At the optB88-vdW//r2SCAN+rVV10 level, the reaction Hf(MeCp)2Me(OMe) → C14H19HfO* + H* (by C-H scission; Hf(MeCp)2Me(OMe) = methoxo(methyl)bis(methylcyclopentadienyl)hafnium) at a full inhibitor layer of butanethiol (bound by BuSH → C4H9S* + ½ H2; 6.1 per nm²) on bare W(110) (1.48 nm² cell) (remark: not checked against measurements; from a constrained structure, not a true saddle) shows a transition-state energy relative to the separated reactants of 7.26 eV, a barrier height measured from the adsorbed state of 8.02 eV and a change in transition-state energy on inhibition, inhibited minus uninhibited, most favourable site on each surface of 9.49 eV.
According to HSE06-D3(BJ)//r2SCAN+rVV10, the reaction O-[C6H12BO2]* + Hf(NMe2)4 → O-Hf(NMe2)3* + [C6H12BO2]NMe2 (Hf(NMe2)4 = tetrakis(dimethylamido)hafnium) at a full inhibitor layer of pinacolborane (bound by HBpin + H* → BC6H12O2* + H2; 3.3 per nm²), less one molecule per cell, on amorphous HfO2 with 6.7 OH/nm² (simulation cell cross-section 1.19 nm²) (remark: not checked against measurements; from a constrained structure, not a true saddle; one patch of a glass that a learned potential made; the true top may be higher) has a transition-state energy relative to the separated reactants of 0.46 eV and a barrier height measured from the adsorbed state of 1.45 eV.